DFT results

| Crystal | Method | Remark | Standard deviation over sites beside voids of the effective correlation energy U [eV] |
|---|---|---|---|
| O2_i molecule in a-In-Ga-Zn-O at an In:Ga:Zn atomic ratio of 5:1:6 | r²SCAN | a learned potential made the glass; not checked against measurements, and a related check on crystals missed | 0.27 |
| an interstitial O2 molecule in amorphous InGaZnO4 of low density (5.24 g/cm³) | HISS | a learned potential made the glass; not checked against measurements, and a related check on crystals missed | 0.50 |